Calculated properties

## (Zn, W) co-doped rutile TiO2 with 1 Zn and 1 W on Ti sites in 16 formula units, energetically lowest arrangement found, zero-stress geometry, Fmm2 (No. 42)
HSE06 on r2SCAN+rVV10 geometries results
remark: not checked against measurements
calculated VBM–CBM gap: 3.5 eV

## tetragonal P42/nmc Hf0.25Zr0.75O2 with Y substituting 6.25% of the cation sites and charge-compensating vacancies on 1.56% of the O sites, 0 GPa, Zr23Hf7Y2O63 quasirandom supercell, single configuration
HSE06 on r2SCAN+rVV10 geometries results
remark: not checked against measurements
calculated VBM–CBM gap (counting any defect levels): 5.7 eV

## 1L-HfS2 on polar 1L-CuInP2Se6, HfS2(√3×√3)/polar layer(1×1), interlayer twist 30°, polar layer strained to commensurability, its Cu-free face at the interface, its dipole away from the interface
HSE06 on r2SCAN+rVV10 geometries results
remark: not checked against measurements
calculated VBM–CBM gap: 1.3 eV

## strontium-doped monoclinic Hf0.5Zr0.5O2, S.G. P21/c, 3.12% cation-site doping, O-site vacancies 1.56% compensating and 1.56% uncompensated, 0 GPa, Zr16Hf15SrO62 quasirandom supercell, single configuration
HSE06 on r2SCAN+rVV10 geometries results
remark: not checked against measurements
calculated VBM–CBM gap (counting any defect levels): 1.9 eV

## tetragonal P42/nmc HfO2 with La substituting 12.5% of the cation sites and charge-compensating vacancies on 3.12% of the O sites, epitaxial constraint: polar phase (001), biaxial strain +2%, orientation of lowest energy for this phase, 1 SQS, Hf28La4O62
HSE06 on r2SCAN+rVV10 geometries results
remark: not checked against measurements; the tetragonal cell is distorted, and is tetragonal only on average
calculated VBM–CBM gap (counting any defect levels): 5.7 eV

## indium- and antimony-doped TiO2 anatase (1 In and 1 Sb in place of titanium in 16 formula units), most favorable arrangement found, P1 symmetry, no external stress
HSE06 on r2SCAN+rVV10 geometries results
remark: not checked against measurements
calculated VBM–CBM gap: 3.8 eV

## AlN, layered hexagonal, buckling suppressed by constraint, cation-site dopants Zn (16.7%) and Hf (16.7%), wz (0001) in-plane lattice, ε∥ = -3%, 1 SQS, Al32Zn8Hf8N48
r2SCAN results
remark: the same calculation in HSE06 missed its lab check
calculated VBM–CBM gap (counting any defect levels): 2.5 eV

## monoclinic Hf0.5Zr0.5O2, space group P21/c, doped with praseodymium (6.25% of cation sites) and containing 1.56% compensating oxygen vacancies, 0 GPa, Hf15Zr15Pr2O63 quasirandom supercell, single configuration
HSE06 results
remark: not checked against measurements; 4f levels left out
calculated VBM–CBM gap (counting any defect levels): 5.2 eV

## polar o-ZrO2 with 6.25% of the cations replaced by Ca and 3.12% of the O sites left vacant as compensation, +2% biaxially strained (001) film, disorder represented by a single Zr30Ca2O62 SQS, concerted polarization flip via Pbcm as the oxygens pass between cations from one side of their plane to the other
HSE06 on r2SCAN+rVV10 geometries results
remark: the polar phase is strongly distorted
calculated VBM–CBM gap (at the transition state): 4.6 eV

## wurtzite ZnO alloyed with Na and Al at 25% and 25% of the cation sites, respectively, 0 GPa, Zn24Na12Al12O48 quasirandom supercell, single configuration
HSE06 results
remark: this method missed its lab check
calculated VBM–CBM gap (counting any defect levels): 2.1 eV

## a bilayer of SnSSe (S-Sn-Se from the bottom) on SnS2 in AbC BaC stacking, sites lettered from the bottom, anions in capitals, strained to a common lattice
r2SCAN+rVV10 results
remark: not checked against measurements
calculated VBM–CBM gap: 1.2 eV

## wurtzite AlN alloyed with Mg and Si at 8.33% and 8.33% of the cation sites, respectively, (0001) film, in-plane biaxial strain -3%, a single quasi-random Al40Mg4Si4N48 configuration, best (lowest) unconstrained path found for reversing P in 48 f.u.
HSE06 on r2SCAN+rVV10 geometries results
calculated VBM–CBM gap (at the transition state): 4.8 eV

## GaN, layered hexagonal, buckling suppressed by constraint, cation-site dopants Mg (4.17%) and Sn (4.17%), 0 GPa, Ga44Mg2Sn2N48 quasirandom supercell, single configuration
HSE06 on r2SCAN+rVV10 geometries results
remark: this method missed its lab check
calculated VBM–CBM gap (counting any defect levels): 2.5 eV

## tetragonal P42/nmc ZrO2 with Ga substituting 12.5% of the cation sites and charge-compensating vacancies on 3.12% of the O sites, epitaxial constraint: polar phase (111), biaxial strain 0%, orientation of lowest energy for this phase, 1 SQS, Zr28Ga4O62
LDA results
remark: not checked against measurements; the tetragonal cell is distorted, and is tetragonal only on average
calculated VBM–CBM gap (counting any defect levels): 3.7 eV

## polar o-Hf0.5Zr0.5O2 with 12.5% of the cations replaced by Ho and 3.12% of the O sites left vacant as compensation, stress-free, single Hf14Zr14Ho4O62 special quasirandom structure, lowest-barrier path found without constraints for polarization reversal in 32 formula units
HSE06 on r2SCAN+rVV10 geometries results
remark: 4f levels left out
calculated VBM–CBM gap (at the transition state): 5.0 eV

## GaN, layered hexagonal, buckling suppressed by constraint, cation-site dopants Be (25%) and Si (25%), 0 GPa, Ga24Be12Si12N48 quasirandom supercell, single configuration
HSE06 on r2SCAN+rVV10 geometries results
remark: this method missed its lab check
calculated VBM–CBM gap (counting any defect levels): 2.6 eV

## polar o-Hf0.5Zr0.5O2 with 3.12% of the cations replaced by Be and 1.56% of the O sites left vacant as compensation, (111) film, in-plane biaxial strain +2%, a single quasi-random Zr16Hf15BeO63 configuration, best (lowest) unconstrained path found for reversing P in 32 f.u.
HSE06 on r2SCAN+rVV10 geometries results
remark: the saddle is unconfirmed
calculated VBM–CBM gap (at the transition state): 5.6 eV